First-principles data

| compound | symmetry | system | method | remark | result |
|---|---|---|---|---|---|
| Bi3 Cu1 Hf2 | P$\bar{4}$m2 | antimony substitutional on bismuth (Sb$_{Bi}$) (8-fold site), 1 in 12 | DFT (r2SCAN) | - | substitution energy -0.70 eV |
| Ba3Ga5 | P63/mmc | La substituting for Ba (18-fold site), 1 in 12 | hybrid DFT (HSE06) | - | substitution energy 0.53 eV |
| Mg3Y3Cu2Ga | P-62m | (10-10) surface, 12.9 Å film | hybrid DFT (HSE06) | - | density of states within about 0.2 eV of the Fermi level 0.536 states/eV per atom |
| SrLa7 | Immm | (010) surface, 11.4 Å film | r2SCAN+SOC | - | work function 2.90 eV |
| ordered RbPt$_{2}$Se$_{0.5}$S$_{2.5}$ | Cm | - | hybrid DFT (HSE06) | doubtful: two programs disagree under PBEsol | hole mass (harmonic mean over directions) 1.546 m_e |
| Te4 Ti5 | I4/m | chromium substitutional on titanium (Cr$_{Ti}$) (12-fold site), 1 in 15 | r2SCAN+rVV10 | - | density of states within about 0.4 eV of the Fermi level 0.757 states/eV per atom |
| double perovskite LiLa$_{2}$ReO$_{6}$ | - | - | hybrid DFT (HSE06) | doubtful: differences from other cells or methods may come from unequal k-meshes, smearings or other settings | largest spin moment on one atom 1.059 μB |
| Cr1 Cu3 Pd3 | - | slab model of the (0001) surface, about 11 Å thick (on the ordered crystal's own axes) | DFT-PBEsol | not the ground state | work function 4.98 eV |